| crystal | case | theory | remark | infrared intensity (per cell, field normal to the surface) [km/mol] |
|---|---|---|---|---|
| amorphous SiO2 with 4.1 OH per nm² | band of the bend of OH bonded to Hf and Si (mixed with the torsion of OH bonded to Si; the lower in wavenumber of 2 such; one mode per cell) at the reacting site before the step O-H* + (O)2HfCl2* → (O)3HfCl* + HCl (earlier: HfCl4 binds at O-H and loses Cl as HCl, then the grafted group loses Cl as HCl to another O-H), 1.5 nm² cell | PBEsol | not checked against measurements; one small patch, and a learned potential made the glass; less sure, as it couples to atoms that were held | 13 |
| otherwise H-covered Si(001)-2×1 | band of the symmetric Si-H stretch of SiH3 bonded to Ge (one mode per cell) at the reacting site after the step SiH3Cl(g) → SiH3* + Cl* (at neighbouring atoms of two dimers in one row (bare Ge and bare Ge)), 2.4 nm² cell | r2SCAN+rVV10 | not checked against measurements; this method's intensities are noisy on Si and Ge, and weak ones by twofold or more; the product may have lower forms | 18 |
| chlorinated α-Al2O3(0001), with 5.1 terminal Cl and 5.1 bridging OH per nm² | band of the O-H stretch of OH bonded to three Al (7 modes per cell), 1.4 nm² cell | r2SCAN+rVV10 | not checked against measurements | 160 |
| β-Si3N4(0001) with 6.0 NH2 and 6.0 NH per nm² | band of the symmetric N-H stretch of NH2 bonded to Si (one mode per cell) at the reacting site before the step N-MoF5* + NH3 → N-MoF4(NH2)* + HF (earlier: MoF6 binds at N-H and loses F as HF; one surface proton had also moved), 1.5 nm² cell | r2SCAN+rVV10 | not checked against measurements | 5.5 |